When the band of the antisymmetric N-C stretch of CH3 bonded to N (mixed with the rock of CH3 bonded to N; the 3rd highest in wavenumber of 3 such; one mode per cell) at the reacting site after the step Hf-O-H* + SiH(NMe2)3 → Hf-O-SiH(NMe2)2* + HNMe2 (earlier: HfCl4 binds at O-H and loses Cl as HCl, then H2O replaces the grafted group's Cl with OH, releasing HCl (three times)) on α-cristobalite SiO2(101) with a single-silanol density of 4.9 nm⁻² (cell area 1.6 nm²) is calculated with r²SCAN+rVV10 (remark: the product may have lower forms), the average interatomic distance in the bonds that stretch is 1.474 angstrom, the k∥ (Cartesian, interatomic, along the bond) is 18.1 eV/Å² and the weight of the assigned motion in the band is 49 %.